Computed values

[PBEsol ΔSCF on r²SCAN+rVV10 geometries] clean TiN(100) slab, surface Ti atom (bonded to 5 N and H, and to C of the adsorbate; 0.1 Å below the adsorbate-free surface's top heavy atom) beside intact adsorbed (benzene)(1,3-cyclohexadiene)ruthenium, at a coverage of 0.86/nm² (remark: its lab check passed, but had no case like this; partly dissociated, with a bond stretched by over 18%): core-level Ti 2p3/2 binding-energy shift (relative to the substrate's own line) = 0.17 eV
[RPBE ΔSCF on r²SCAN+rVV10 geometries] clean (001) face of TiSi2 in the C54 structure, surface Ti atom (bonded to 8 Si, and to 2 F and W of the adsorbate; 0.2 Å above the adsorbate-free surface's top heavy atom) beside intact adsorbed WF6, at a coverage of 0.64/nm² (remark: its lab check passed, but had no case like this; the thin slab distorts; the surface is metastable, as it has a lower form; at best metastable, as a reacted form is lower): core-level Ti 2p3/2 binding-energy shift (relative to the substrate's own line) = 0.97 eV
[r²SCAN ΔSCF on r²SCAN+rVV10 geometries] bare r-TiO2(110) (rutile phase), surface Ti atom (bonded to 5 O, and to Cl of the adsorbate; 1.4 Å below the adsorbate-free surface's top heavy atom; one of 3 alike) beside the adsorbed product of the step HfCl4 → HfCl3* + Cl*, at a coverage of 0.87/nm² (remark: its lab check passed, but had no case like this; the product may have lower forms; less sure, as electrons probably drifted into a level that the hole pulls down; less sure for a transition metal in a compound): core-level Ti 2p3/2 binding-energy shift (relative to the substrate's own line) = 0.14 eV, final-state (screening) part of the Ti 2p3/2 shift (relative to the substrate's own line) = -0.03 eV